When WZnSrBaO6 (space group F-43m) is calculated with HSE06, intrinsic part, bands filled at 300 K, the spin Hall conductivity in HSE06 is 3 ħ/e S/cm and the spin Hall conductivity in HSE06 with the spin along its own flow is 0 ħ/e S/cm.